First-principles data

F6 Li1 Ru1 [R3̄]
functional: MS2
largest spin moment on one atom: 2.132 μB

Ce2PdZnO6 [R-3]
functional: r2SCAN
largest spin moment on one atom: 1.044 μB

Cs2MoOBr5 [I4mm], +3% biaxial strain in the (001) plane, other dimensions held
functional: HSE06
largest spin moment on one atom: 0.482 μB
energy relative to the unstrained cell: 3.124 meV/atom
mean in-plane stress, positive in tension: 0.427 GPa

Ca1 Ge2 Mn1 Ni1 [I4̄m2]
functional: LDA
remark: doubtful: the cells may be in different spin or electronic states, so their differences needn't come from the stated change
largest spin moment on one atom: 0.979 μB

Fe2 O1 Se3 Zn2 [C222]
functional: HISS
largest spin moment on one atom: 3.590 μB

F4 Fe1 Li1 [Cmmm]
functional: r2SCAN
largest spin moment on one atom: 4.115 μB

Mg3 Mn1 Se2 Te2 [R3m]
functional: PBEsol+U+SOC
remark: not the ground state
largest spin moment on one atom: 4.558 μB
largest orbital moment on one atom, in size: 0.010 μB

H1 I2 Nd1 [P6₃/mmc]
functional: HSE12s
largest spin moment on one atom: 2.863 μB

F3 Mn1 [R3̄c], with the lattice vectors of CoF₃
functional: r2SCAN+rVV10
largest spin moment on one atom: 3.547 μB
measured: unstrained F3 Mn1 (monoclinic, C2/c): ordered moment = 4 μB (for Mn, neutron diffraction)

cubic MnZrF₆ [Fm3̄m], (001)-plane biaxial strain: -0.5%
functional: PBEsol+U
largest spin moment on one atom: 4.695 μB

Fe1 I1 Na1 O6 [P312]
functional: HSE06
largest spin moment on one atom: 1.871 μB

Co2 Yb1 [I4₁/amd]
functional: PBEsol
largest spin moment on one atom: 1.381 μB

Cl4 Mo1 O1 Tl1 [C2]
functional: vdW-DF-C09
largest spin moment on one atom: 0.734 μB

C4 Cr1 Hf1 Si2 [P3m1], with the lattice vectors of HfTaSi₂C₄
functional: HSE06
largest spin moment on one atom: 2.261 μB

Cu1 F6 Pt1 [R3̄], under uniaxial strain of -1% in the [0001] direction
functional: HSE06
largest spin moment on one atom: 0.872 μB

VRuTaO6 [P42nm]
functional: HLE17
remark: doubtful: differences from other cells or methods may come from unequal k-meshes, smearings or other settings
largest spin moment on one atom: 1.323 μB

S3 Se1 V2 [Pm]
functional: HSE06+D3(BJ)
largest spin moment on one atom: 1.065 μB

TiWS2Te2 [P-6m2], +2% uniaxial strain along [11-20], other dimensions held
functional: r2SCAN+rVV10
largest spin moment on one atom: 0.098 μB
energy relative to the unstrained cell: 4.019 meV/atom
uniaxial stress, positive in tension: 2.838 GPa

Se2 Te2 V1 W1 [P3m1]
functional: HISS
largest spin moment on one atom: 1.766 μB

Ca1 Mn1 O6 Si2 [R3̄], under uniaxial strain of -3% in the [112̄0] direction, other dimensions fixed
functional: HSE06
largest spin moment on one atom: 4.455 μB
uniaxial stress, positive in tension: -5.950 GPa

Al2 Ni1 S4 [C2/m]
functional: PBEsol+U+SOC
largest spin moment on one atom: 1.526 μB
largest orbital moment on one atom, in size: 0.151 μB

La1 Mn1 O6 Sb1 [P312]
functional: r2SCAN+rVV10
largest spin moment on one atom: 2.640 μB

Hf2 S2 Se3 Te1 V1 [Cm]
functional: HISS
largest spin moment on one atom: 1.758 μB

NiRhF6 [R-3], -2.4% biaxial strain in the (0001) plane
functional: sX-LDA
largest spin moment on one atom: 1.845 μB

Te2 V1 [P6̄m2], ε_biax = +2% in the (0001) plane, all other strains zero
functional: r2SCAN
largest spin moment on one atom: 1.251 μB

VF4 [P21/c]
functional: r2SCAN+rVV10
largest spin moment on one atom: 0.830 μB

Eu1 F1 Li1 S1 [P4/nmm]
functional: PBEsol+U
largest spin moment on one atom: 6.738 μB

Hg1 Mn3 Se3 Te1 [P3m1]
functional: AM05
remark: not the ground state
largest spin moment on one atom: 4.380 μB

Ba2 Bi1 O6 Os1 [R3̄], under uniaxial strain of -0.75% in the [11̄00] direction
functional: r2SCAN
remark: not the ground state
largest spin moment on one atom: 1.629 μB

F1 Pr1 Te1 [P4/nmm]
functional: WC
largest spin moment on one atom: 2.055 μB

Cd1 Mn2 O6 Sn1 [R3], with the lattice vectors of ZnMn₂SnO₆
functional: LDA
largest spin moment on one atom: 3.985 μB

SrCuCl4 [I4/mcm]
functional: LDA
remark: not the ground state
largest spin moment on one atom: 0.000 μB